Calculated properties

* Si (Fd$\bar{3}$m), Sn_Si at the 90° Shockley partial, Burgers vector 1/6⟨112⟩, line along ⟨110⟩, glide plane (111), core structure: glide set, with the single-period reconstruction, one defect per 15.4 Å of line: HSE06 on r2SCAN geometries (remark: the same calculation in r2SCAN missed its lab check) defect–dislocation interaction energy, attraction counted as positive, Fermi energy 0.1 eV above the valence band edge 0.49 eV, defect–dislocation interaction energy, attraction counted as positive, Fermi energy 0.98 eV above the valence band edge 0.49 eV